## Si dangling bond with threefold C back-bonding near the nitrided SiO$_2$/4H-SiC interfaces on the polar c-plane faces, 0.7 Å into the 4H-SiC from interface 1, the Si face, (0001), of 4H-SiC against nitrided SiO2, total charge 0, reaction: Si• + H2S → Si-SH + H
r²SCAN+rVV10 results
remark: one path at one site in one model; the bonds that change differ from those named; a doubtful saddle; no saddle lies above both ends; not checked against measurements
transition-state energy, E$_{TS}$, with the bare neutral dangling bond and H$_2$S in the gas phase as the energy zero: 0.41 eV

## Si dangling-bond defect of the Si_2O≡Si type near the interface of HfSiO$_4$ on Si(001), 0.6 Å into the Si from interface 2, the lower (001) face of Si against HfSiO4, total charge 0, reaction: Si• + H2S → Si-SH + H
HISS results
remark: one path at one site in one model; the bonds that change differ from those named; the released atom ends up bonded, not free; not checked against measurements
transition-state energy, E$_{TS}$, with the bare neutral dangling bond and H$_2$S in the gas phase as the energy zero: 1.53 eV
E$_{FS}$ relative to neutral DB + H$_2$S(g): 0.49 eV

## O_3≡Si• defect near the SiO$_2$/Si(001) interface (model 2), 2.6 Å into the amorphous SiO2 from interface 1, total charge 0, reaction: Si• + H2S → Si-SH + H
r²SCAN+rVV10 results
remark: one path at one site in one model; the bonds that change differ from those named; the released atom ends up bonded, not free; not checked against measurements
transition-state energy, E$_{TS}$, with the bare neutral dangling bond and H$_2$S in the gas phase as the energy zero: 0.58 eV
E$_{FS}$ relative to neutral DB + H$_2$S(g): -0.60 eV